{"formula": "wurtzite GaN", "sg": "P6_3mc", "case": "Zn_Ga-As_N associate, charge 0, spin 1/2, about Cs symmetry, nucleus: Ga with 4 N at 1.93 to 1.95 Å, 5.0 Å from the atom with the most spin, mean of 2 alike", "xc": "r²SCAN on HSE06 geometries", "nuclear quadrupole coupling constant (NQCC) of gallium-69 [MHz]": -5.14, "net unpaired spin inside the atomic Voronoi polyhedron [electrons]": 0.004}